Within PBEsol, the Ba₂LaNbO₆ (010) surface (C2/m) (12.1 Å thin film) is found to have a computed band gap of 2.63 eV.